Computed values

Within HSE06 (partly with r2SCAN force constants) + T-matrix and Boltzmann transport, an iodine substitutional on carbon (IC) in 4H-carborundum (space group P63mc) (4H polytype, C(h) site, q = +3, no phonon-carrier scattering, defect concentration 1×10²⁰ cm⁻³) (remark: the same calculation in r2SCAN missed its lab check on dopants that give free carriers; from a small supercell, whose images affect the defect strongly) is found to have a mean phonon-defect scattering rate at 2 THz (mass perturbation only) of 1.6 ns⁻¹, a mean phonon-defect scattering rate at 3 THz (mass perturbation only) of 13 ns⁻¹, a mean phonon-defect scattering rate at 4 THz (mass perturbation only) of 110 ns⁻¹, a mean phonon-defect scattering rate at 6 THz (mass perturbation only) of 270 ns⁻¹, a mean phonon-defect scattering rate at 8 THz (mass perturbation only) of 76 ns⁻¹ and a mean phonon-defect scattering rate at 12 THz (mass perturbation only) of 76 ns⁻¹.

Within HSE06 (partly with r2SCAN force constants) + T-matrix and Boltzmann transport, a phosphorus substitutional on gallium (PGa) in corundum-type gallium sesquioxide (1E20 defects/cc, defect charge +2, free-carrier scattering off) (remark: the same calculation in r2SCAN missed its lab check on dopants that give free carriers) is found to have a mean phonon-defect scattering rate at 1.5 THz (mass perturbation only) of 0.074 ns⁻¹, a mean phonon-defect scattering rate at 2 THz (mass perturbation only) of 0.24 ns⁻¹, a mean phonon-defect scattering rate at 3 THz (mass perturbation only) of 1.4 ns⁻¹, a mean phonon-defect scattering rate at 4 THz (mass perturbation only) of 7.1 ns⁻¹, a mean phonon-defect scattering rate at 6 THz (mass perturbation only) of 29 ns⁻¹ and a mean phonon-defect scattering rate at 8 THz (mass perturbation only) of 38 ns⁻¹.